zinc-blende AlAs in F-43m, O on As's site next to Si on Al's site, charge 0, C3v symmetry, local vibrational mode: the 2nd highest of 8, mostly of atoms other than the defect's O and Si by PBEsol at r²SCAN's lattice (remark: may lie within the host's longitudinal optical band) => ω_harm (64-site cell, 1 k-point) 409 cm^-1
α-cristobalite SiO2(101) with 4.9 single silanols per nm², band of the torsion of CH3 bonded to C (mixed with the skeletal bend at N bonded to two C and Si; rock of CH3 bonded to C; one mode per cell) at the reacting site after the step O-SiMe3* + SiH2(NEt2)2 → O-SiH2(NEt2)* + SiMe3(NEt2) (earlier: SiMe3(NMe2) binds at O-H and loses NMe2 as HNMe2), 1.6 nm² cell by rev-vdW-DF2 (remark: such values missed their lab check in r2SCAN+rVV10; the product may have lower forms; less sure, as it couples to atoms that were held) => harmonic normal-mode frequency 324 cm^-1
Ru(0001) with a (2×2) O adlayer at quarter-monolayer coverage in hcp hollows, band of the symmetric C-H stretch of CH3 bonded to N (6 modes per cell) at the reacting site after the step Ti(NMe2)4 → Ti(NMe2)3* + NMe2*, cell area 1.0 nm² by r²SCAN+rVV10 (remark: such values missed their lab check in r2SCAN+rVV10; the product may have lower forms) => ω_harm (intensity-weighted mean) 2928 cm^-1, anharmonic vibrational frequency in the Morse approximation 2797 cm^-1, harmonic frequency ω of the deuterated analog (D for H) 2103 cm^-1
hexagonal La2O3 in P-3m1, F on O's site next to Si on La's site, charge 0, at a 4-fold site of O, C1 but nearly Cs symmetry, local vibrational mode: the highest of 2 by RPBE at r²SCAN's lattice (remark: its lab check passed, but had no case like this) => mode frequency (harmonic) 639 cm^-1
bare buckled-dimer Ge(100)-p(2×2) surface, band of the umbrella of CH3 bonded to C (mixed with the wag of CH2 bonded to C and N; 4 modes per cell) at the reacting site after the step Hf(NEtMe)4 → Hf(NEtMe)3* + NEtMe*, cell area 1.3 nm² by r²SCAN+rVV10 (remark: the product may have lower forms) => ω_harm (intensity-weighted mean) 1390 cm^-1
4H-SiC(11-20) covered with hydrogen except at the reacting site, band of the bend of SiH bonded to three C (mixed with the Si-C stretch of C bonded to four Si; the highest in wavenumber of 3 such; one mode per cell) at the reacting site after the step SiH4(g) → SiH3* + H* (at two bonded surface atoms (bare Si and bare C)), cell area 1.1 nm² by rev-vdW-DF2 (remark: the product may have lower forms) => harmonic normal-mode frequency 880 cm^-1
hydroxylated monoclinic HfO2(-111), with 2.3 terminal OH and 2.3 bridging OH per nm², band of the bend of OH bonded to Hf (one mode per cell) at the reacting site before the step O-H* + RuCp2 → O-Ru(C5H5)* + CpH, 1.3 nm² cell by GGA-PBEsol (remark: such values missed their lab check in r2SCAN+rVV10) => harmonic normal-mode frequency 686 cm^-1
hexagonal GaN, Be_i-Be_Ga, charge +1, Cs symmetry, local vibrational mode: the 5th highest of 10, mostly of atoms other than the defect's Be and Be, in a phonon gap by r²SCAN (remark: its lab check passed, but had no case like this) => mode frequency (harmonic) 507 cm^-1
bare amorphous InGaZnO4, band of the rock of CH3 bonded to Al (mixed with the rock of CH3 bonded to Ga; the highest in wavenumber of 4 such; one mode per cell) at the reacting site before the step AlMe2* → AlMe* + Me* (earlier: AlMe3 monomer dissociates at its bond to Me), cell area 1.2 nm² by r²SCAN+rVV10 (remark: such values missed their lab check in r2SCAN+rVV10; one small patch, and a learned potential made the glass) => harmonic normal-mode frequency 743 cm^-1
ZrO2(-111) (monoclinic, clean surface), band of the Hf-O stretch of O bonded to Hf and two Zr (mixed with the skeletal bend at Zr bonded to seven O; one mode per cell) at the reacting site before the step HfCl3* → HfCl2* + Cl* (earlier: HfCl4 dissociates at its bond to Cl), cell area 1.3 nm² by r²SCAN+rVV10 (remark: such values missed their lab check in r2SCAN+rVV10) => harmonic normal-mode frequency 679 cm^-1
otherwise H-covered Si(110), band of the wag of SiH2 bonded to C and Ge (mixed with the rock of CH3 bonded to Si; Si-C stretch of CH3 bonded to Si; one mode per cell) at the reacting site after the step SiH3CH3(g) → SiH2CH3* + H* (at two bonded surface atoms (bare Ge and bare Ge)), 1.3 nm² cell by r²SCAN+rVV10 (remark: the product may have lower forms) => harmonic normal-mode frequency 679 cm^-1, harmonic frequency ω of the deuterated analog (D for H) 501 cm^-1
β-Si3N4(0001) functionalized with NH2 at 6.0/nm² and NH at 6.0/nm², band of the symmetric C-H stretch of CH2 bonded to two C (one mode per cell) at the reacting site after the step N-H* + Si(nPr)(OMe)3 → N-Si(nPr)(OMe)2* + MeOH, cell area 1.5 nm² by GGA-PBEsol (remark: such values missed their lab check in r2SCAN+rVV10; the product may have lower forms) => harmonic normal-mode frequency 2944 cm^-1